DFT results

PbTi deposited on a-ZrO₂ was studied in r²SCAN (remark: a learned potential made the glass), where its work function of the separated electrode equals 3.667 eV and its unrelaxed work of separation equals 1.378 J/m².

Nb₃Mg deposited on a-HfO₂ was studied in r²SCAN (remark: a learned potential made the glass), where its work function of the separated electrode equals 3.458 eV and its unrelaxed work of separation equals 2.262 J/m².

Within r²SCAN, crystalline V₃AlN₄ deposited on a-Al₂O₃, with 4.5 O/nm² at the interface (remark: a learned potential made the glass) is found to have a work function of the separated electrode of 5.826 eV.

crystalline NbZrC2 on amorphous ZrO2 with 7 O/nm² between them was studied in r²SCAN (remark: a learned potential made the glass), where its work function of the separated electrode equals 5.197 eV.

Within r²SCAN, AuCd on amorphous HfO2 (remark: a learned potential made the glass) is found to have a work function of the separated electrode of 4.103 eV and an unrelaxed work of separation of 0.844 J/m².

Within r²SCAN, crystalline Zr₃WN₄ deposited on a-HfO₂, with 2 O/nm² at the interface (remark: a learned potential made the glass) is found to have a work function of the separated electrode of 4.557 eV and an unrelaxed work of separation of 4.101 J/m².

largely disordered Lu3Pt on amorphous HfSiO4 with 4.5 O/nm² between them was studied in r²SCAN (remark: a learned potential made the glass), where its work function of the separated electrode equals 3.149 eV.

Within r²SCAN, crystalline W₃ZrC₄ deposited on a-HfO₂, with 4.5 O/nm² at the interface (remark: a learned potential made the glass) is found to have a work function of the separated electrode of 5.046 eV.

PtTi on amorphous HfO2 was studied in r²SCAN (remark: a learned potential made the glass), where its work function of the separated electrode equals 3.556 eV and its unrelaxed work of separation equals 3.464 J/m².

Pt₃Au deposited on a-HfO₂ was studied in r²SCAN (remark: a learned potential made the glass), where its work function of the separated electrode equals 5.278 eV and its unrelaxed work of separation equals 1.127 J/m².

largely disordered IrSr on amorphous Al2O3 was studied in r²SCAN (remark: a learned potential made the glass), where its work function of the separated electrode equals 2.558 eV and its unrelaxed work of separation equals 3.081 J/m².

crystalline Sc deposited on a-Al₂O₃, with 4.5 O/nm² at the interface was studied in r²SCAN (remark: a learned potential made the glass), where its work function of the separated electrode equals 3.216 eV and its unrelaxed work of separation equals 3.728 J/m².

largely disordered HfNi on amorphous ZrO2 with 7 O/nm² between them was studied in r²SCAN (remark: a learned potential made the glass), where its work function of the separated electrode equals 4.082 eV.

Ni₃Ru deposited on a-ZrO₂ was studied in r²SCAN (remark: a learned potential made the glass), where its work function of the separated electrode equals 4.393 eV and its unrelaxed work of separation equals 2.073 J/m².

Within r²SCAN, Rh₃Sn deposited on a-HfO₂ (remark: a learned potential made the glass) is found to have a work function of the separated electrode of 4.482 eV and an unrelaxed work of separation of 0.986 J/m².

crystalline Pt3W on amorphous Al2O3 with 4.5 O/nm² between them was studied in r²SCAN (remark: a learned potential made the glass), where its work function of the separated electrode equals 6.121 eV and its unrelaxed work of separation equals 2.319 J/m².